First-principles data

Crystal & Space group & Case & Theory & Remark & Result \\
\hline
Al2GaInP2Sb2 & Cm, monoclinic & (010) facet, slab thickness = 8.3 Å & r2SCAN & - & average nearest-neighbor distance ⟨d$_{NN}$⟩ 2.449 Å; distance between the top and bottom atomic planes of the slab 7.384 Å; smallest interatomic separation 2.305 Å \\
HgZn4STe4 & Imm2 & - & Stillinger-Weber (force field) & - & lowest optical-branch frequency at the BZ center (negative for an imaginary mode) 46.86 cm-1 \\
(001)-oriented Ag$_{2}$Cu surface & Fmmm, No. 69 & film thickness 16.4 Å & SevenNet-l3i5 (machine-learned potential) & - & surface energy σ 0.82 J/m^2 \\
Ga5NP4 & I-4 & - & PBEsol & - & E$_{f}$ -0.38 eV per atom \\
(100)-oriented Na$_{4}$GaI$_{5}$ surface & C2/m, No. 12 & film thickness 19.7 Å & PBEsol & - & ionization potential 4.83 eV \\
(10$\bar{1}$1)-oriented Y$_{2}$C electride surface & R$\bar{3}$m, No. 166 & film thickness 15.2 Å & PET-OMAD-S (machine-learned potential) & - & surface energy σ 0.94 J/m^2 \\
(001)-oriented Hf$_{3}$CoGe$_{2}$ surface & Pnma, No. 62 & film thickness 15.4 Å & HISS & doubtful: it includes the strain energy of another functional's geometry & surface energy σ 2.05 J/m^2 \\
(010)-oriented MgSbSe$_{2}$I surface & C2/m, No. 12 & film thickness 8.1 Å & PBEsol & - & ionization potential 5.66 eV \\
B2CS & I-42d & - & LAK & - & E$_{onset}$ (α = 10 μm⁻¹) 4.524 eV; R at 589 nm 21.71 %; index of refraction at 589 nm 2.745; extinction coefficient κ (λ = 589 nm) 0.000; index of refraction at 193 nm 4.180; extinction coefficient κ (λ = 193 nm) 1.068 \\
Mn$_{4}$AuC$_{2}$As & P$\bar{6}$m2, No. 187 & - & MACE-MPA-0 (machine-learned potential) & - & bulk modulus K 91 GPa \\
Nb2MoZn & P4/mmm & Ti substituting for Nb, 1 in 16 & PBEsol & - & substitution energy -0.47 eV \\
Rb$_{2}$Hg$_{2}$SnI$_{4}$ & I4/mmm, No. 139 & - & HSE06 & - & calculated direct gap E$_{g}$,dir 1.215 eV \\
HfPt$_{2}$Au & - & (110) thin film, thickness of about 12 Å, with substitution of the outermost Au by Pd & PBEsol & - & average nearest-neighbor distance ⟨d$_{NN}$⟩ 2.737 Å; z$_{max}$ − z$_{min}$ of the atomic positions 9.711 Å; first-neighbor distance from a substitutional site to the film's host atoms 2.798 Å \\
(100)-oriented MoPt$_{3}$ surface & I4/mmm, No. 139 & film thickness 3.9 Å & r2SCAN & - & surface energy σ 2.34 J/m^2 \\
Ba$_{3}$GaO$_{5}$ & I4/mcm, No. 140 & point defect $\mathrm{V_{O}}$[0] (6-fold site), 36-atom simulation cell, with respect to the elemental phases & OFR2 & doubtful: it includes the strain energy of another functional's geometry & energy of formation 0.52 eV \\
TiMoReS$_{6}$ & Cm, No. 8 & 2D sheet, 1-layer-thick film & rVV10 & - & average DOS within approximately ±0.2 eV of the Fermi level 0.222 states/eV per atom \\